Computed values

crystal, space group, case, method, remark, result
pristine CoSi2(111) terminated by a complete Si–Co–Si triple layer, -, "surface Si atom (bonded to H, 3 Co and 2 Si; level with the adsorbate-free surface's top heavy atom) beside reacted SiH4 (split into SiH3 (on Co) and H (on Co and Si)), adsorbed at an areal density of 0.91/nm²", r²SCAN ΔSCF on r²SCAN+rVV10 geometries, "its lab check passed, but had no case like this; other products may be lower", "binding energy of the Si 2p3/2 photoemission line (zero at the Fermi level, calibrated using one measured line) 99.08 eV; Si 2p3/2 relative binding energy (substrate line set to zero) -0.31 eV; initial-state part of BE(Si 2p3/2) − BE(substrate Si 2p3/2) -0.14 eV; final-state component of the Si 2p3/2 CLS (referenced to the substrate line) -0.17 eV"
Se-substitutional Sb in freestanding ML 1T-PtSe2, -, -, rev-vdW-DF2, "a lower bound, as the guest's own compounds aren't counted; not checked against measurements", "zero-charge defect formation energy, platinum-rich growth conditions, solid Sb as reference phase 0.52 eV; zero-charge defect formation energy, selenium-rich growth conditions, solid Sb as reference phase 0.96 eV"
initially unpassivated molybdenum (100) surface with chlorine adsorbed to an areal density of 1.3 atoms/nm², -, surface area of 0.79 nm² per cell, r²SCAN+rVV10, "a rebuilt layer, which a real surface needn't reach; r2SCAN+rVV10's magnetism here may be an artefact", mean Bader charge per added chlorine atom bonded to 2 Mo -0.66 e; mean Cl-Mo bond distance for added Cl coordinated to 2 Mo 2.495 Å
β-Si3N4, P63/m, "C on N's site next to P on Si's site, charge +1, spin 1/2, on the N site with 3 Si at a mean 1.73 Å, about Cs symmetry", HSE06, -, combined contribution of all carbon atoms to the net spin magnetisation 0.71 electrons; combined contribution of all nitrogen atoms to the net spin magnetisation 0.24 electrons; combined contribution of all phosphorus atoms to the net spin magnetisation 0.03 electrons; combined contribution of all silicon atoms to the net spin magnetisation 0.03 electrons
wurtzite ZnO, -, "vacancy–vacancy defect pair (VO–VO), spin magnetic moments of 0 and 1 μB in charge states +2 and +1, respectively", DD-r²SCAN + one-dimensional multiphonon theory with HSE06 coupling, "one charge is never the lowest (negative U); from an extrapolated curve; such values missed their lab check badly, and real capture can be far faster", direct MPE hole capture cross section at 300 K (initial charge +1) 1.5e-24 cm²
SiICH2CHCH2/NiSi(111) with mixed Ni/Si termination, -, -, rev-vdW-DF2, the surface itself rearranges, shortest C–Si bond length between adsorbate and surface 1.92 Å; shortest adsorbate-surface Si-Si bond length 2.38 Å; shortest Si–Ni bond length between adsorbate and surface 2.39 Å; longest C-C bond length in the adsorbate 1.54 Å; C-Si bond length of the adsorbed species 1.92 Å; Si-I bond length of the adsorbed species 2.57 Å
surface reaction CH3NC(CH3)(O)NCH3_ads → CH3NC(CH3)O_ads + CH3N_ads over Ir(111), -, -, optB88-vdW//rev-vdW-DF2, not checked against measurements, reaction energy with each species adsorbed separately -1.73 eV
2H-AlN, -, "interstitial C (C_i), charge +3, spin 1/2, about C3v symmetry, nucleus: Al with 3 N at 1.83 to 1.85 Å, 3.86 Å from the atom with the most spin, mean of 3 alike", HSE06, "this charge is never the stable one; a lower, rearranged state exists; the isotropic part lacks core polarization", isotropic component of the aluminum-27 hyperfine interaction 3.90 MHz; axial hyperfine coupling constant b of ²⁷Al with A∥ = a + 2b 0.99 MHz
Ga1 In1 O4 Zn1, P2/m, "P dopant on an O site (PO), cations ordered, O site, first shell of 3 In + 1 Zn with mean distance 2.12 Å, m_tot = 0 μB at q = +7 and 1 μB at q = +6, metastable (not lowest-energy) state at q = +6", HISS + one-dimensional multiphonon theory with HSE06 coupling, "it has rearranged away from the named sites; one charge is never the lowest (negative U); an unsure charge correction; from an extrapolated curve; near or past the s-wave limit, so it only shows fast capture; such values missed their lab check badly, and real capture can be far faster", "electron trapping cross-section at 300 K, direct multiphonon mechanism, trap charge +7 before capture 9.3e-12 cm²"
α-cristobalite SiO2 (101) with silanol number αOH = 4.9 nm⁻² (single silanols), -, "Si atom (bonded to 2 H, and to O of the surface) of intact adsorbed SiH2, adsorbed at an areal density of 0.61/nm²", r²SCAN+rVV10, "at best metastable, as a reacted form is lower", length of the Si–H bond 1.51 Å; interatomic distance of the Si-O bond (adsorbate to substrate) 1.97 Å; vertical offset Δz from the highest non-H atom of the pre-adsorption surface 1.0 Å
rutile TiO2 with 2 Y for Ti and 1 O vacancy in 8 formula units, -, "lowest arrangement found, (110) film clamped to the lattice of SnO2, space group Imm2", r²SCAN+rVV10, not checked against measurements; for one orientation of the dopants, strain-induced energy change ΔE from the zero-stress state 14.6 meV per formula unit; ⟨σ∥⟩ (tension positive) 4.6 GPa; film in-plane strain set through the basal cell parameter (positive in tension) 0.20 %; imposed in-plane lattice strain via the c-axis length (+ = tensile) 2.05 %
gaseous La(OH), -, name: hydroxolanthanum, B2GP-PLYP-D3(BJ)//ωB97X-D3(BJ), -, Eel(S = 1) − Eel(S = 0) 0.30 eV